DFT results

rhombohedral lanthanum aluminium oxide (R-3c) by SCAN+rVV10 => E_form -3.79 eV per atom [experiment: formation enthalpy -1801.6 kJ/mol (perovskite, 298 K)]
Pb3Sn3S2Se4 (P-3m1) by PBEsol => E_form -0.50 eV per atom
Co2NiCu3Sn6 (R-3), under an applied pressure of 4 GPa by N12 => cell volume per atom 16.7 Å³ per atom
AuCu2In (I-4m2) by optB88-vdW => E_form -0.03 eV per atom